Within DFT (r2SCAN), intermetallic BaNi2Ga2 [Fddd, orthorhombic] is found to have an EFG Vzz (Ba) of -10.3 ×10²¹ V/m², a η of the EFG at Ba of 0.92, a magnitude of e²qQ/h at the Ba site of 58.8 MHz, a max. NQR freq. (Ba) of 33.3 MHz, an EFG Vzz (Ni) of 1.04 ×10²¹ V/m² and a η of the EFG at Ni of 0.87. Ba6Te3SeI2 [C2/m, monoclinic] was studied in r²SCAN+rVV10, where its ⟨q_Bader⟩(Ba) equals 1.32 e, its ⟨q_Bader⟩(Te) equals -1.50 e, its ⟨q_Bader⟩(Se) equals -1.55 e and its ⟨q_Bader⟩(I) equals -0.93 e.